Simulation summary

Task: estimate the HISS result for a Si dangling bond (backed by three Si) near the interface of SiO2 on Si0.75Ge0.25(001) strained to Si (0.8 Å into the Si0.75Ge0.25 from interface 2) (remark: one site in one model; the same calculation in HSE06 failed its lab check on Si and SiC).
Answer: effective electron correlation energy, U_eff, of the defect in charge state 0 1.24 eV

Q: What does DFT-r2SCAN give for interstitial O in a-InGaZnO4 at a reduced density of 5.24 g/cm³ (at the position where it settles into a peroxide moiety at charge 0, one O bridging In atoms at 2.15 and 2.43 Å, the other bridging In atoms at 2.15 and 2.23 Å) (remark: a learned potential made the glass; not checked against measurements, and a related check on crystals missed; a single hole may be bound too weakly; one site in one model; includes a lasting rearrangement of the glass)?
A: The U_eff is -0.32 eV.

Q: What does DD-PBE0 give for interstitial O in non-crystalline In-Zn oxide of metal ratio In:Zn = 1:5 (at a site where it rests at charge 0 as a peroxide ion, with O bonded to In at 2.16 Å, In at 2.21 Å, and O bonded to Zn at 1.97 Å, Zn at 2.00 Å) (remark: a learned potential made the glass; not checked against measurements, and a related check on crystals missed; a single hole may be bound too weakly; one site in one model; a lower form of another sort isn't counted)?
A: The U_eff is -0.70 eV.

Q: What does DFT-r2SCAN give for a Si vacancy near the interface of SiO2 on the polar faces of 4H-SiC (3.2 Å into the 4H-SiC from interface 1, the Si face, (0001), of 4H-SiC against SiO2, at a site bonded to 4 C) (remark: one site in one model; the defect moves or rebonds away from this site; the same calculation in HSE06 missed its lab check)?
A: The effective electron correlation energy, U_eff, of the defect in charge state +1 is 0.82 eV, the effective electron correlation energy, U_eff, of the defect in charge state 0 is -0.77 eV and the effective electron correlation energy, U_eff, of the defect in charge state -1 is 0.89 eV.

Task: estimate the DFT-r2SCAN result for N on O's site in amorphous In-Zn oxide (In:Zn = 2:1) (at an O site originally bonded to Zn at 1.90 Å, In at 2.05 Å, In at 2.08 Å) (remark: a learned potential made the glass; not checked against measurements, and a related check on crystals missed; a single hole may be bound too weakly; one site in one model; includes a lasting rearrangement of the glass).
Answer: U_eff -0.16 eV

Q: What does HSE06 (relaxed in HSE06) give for interstitial O in amorphous In-Ga-Zn oxide (In:Ga:Zn = 5:1:3) (at a site where it rests at charge 0 as a peroxide ion, with O bonded to In at 2.15 Å, In at 2.15 Å, Ga at 2.33 Å, and O bonded to Ga at 1.91 Å, In at 2.51 Å) (remark: a learned potential made the glass; not checked against measurements, and a related check on crystals missed; one site in one model)?
A: The U_eff is -0.63 eV.

Task: estimate the DFT-HSE06 result for V_N defect in the interface region of SiO2 on GaN(1-100) (1.8 Å from the interface 2 plane, in GaN, coordinated to 4 Ga) (remark: one site in one model; the defect moves or rebonds away from this site; a charge may be bound only by the small cell; this method missed its lab check).
Answer: effective electron correlation energy, U_eff, of the defect in charge state +2 1.12 eV and effective electron correlation energy, U_eff, of the defect in charge state +1 3.76 eV

Task: estimate the HSE06 (relaxed in HSE06) result for interstitial molecular O2 in amorphous In-Ga-Zn-O with In:Ga:Zn of 2:1:1 (next to a cavity, relaxed structure at charge 0: triplet O2 bound to In through one O at 2.43 Å, second O not metal-bound) (remark: a learned potential made the glass; not checked against measurements, and a related check on crystals missed; one site in one model).
Answer: U_eff 0.55 eV

Task: estimate the DFT-r2SCAN result for O_i near the a-Al2O3/a-InGaZnO4 interface (3.9 Å into the amorphous InGaZnO4 from interface 1, bonded to 1 Ga + 2 O at charge +2, bonded to 1 Ga + 2 In at charge -2) (remark: one site in one model; the same calculation in HSE06 missed its lab check).
Answer: effective electron correlation energy, U_eff, of the defect in charge state -1 0.11 eV

Q: What does DFT-r2SCAN give for an interstitial O2 molecule in amorphous In-Ga-Zn oxide (In:Ga:Zn = 1:1:4) (at a site beside a void where it rests at charge 0 as a triplet O2 molecule, with O bonded to Zn at 2.44 Å, and O bonded to no metal) (remark: a learned potential made the glass; not checked against measurements, and a related check on crystals missed; one site in one model)?
A: The U_eff is 0.64 eV.

Q: What does HSE06 (relaxed in HSE06) give for the O2 interstitial in amorphous Ga2O3 (site bordering a void, geometry at charge 0: spin-triplet O2, both O atoms without metal bonds) (remark: a learned potential made the glass; not checked against measurements, and a related check on crystals missed; one site in one model)?
A: The U_eff is 0.36 eV.

Q: What does DFT-r2SCAN give for N on O's site in amorphous In-Ga oxide (In:Ga = 1:5) (at an O site originally bonded to Ga at 1.83 Å, Ga at 1.85 Å, In at 2.13 Å) (remark: a learned potential made the glass; not checked against measurements, and a related check on crystals missed; a single hole may be bound too weakly; one site in one model)?
A: The U_eff is 0.82 eV.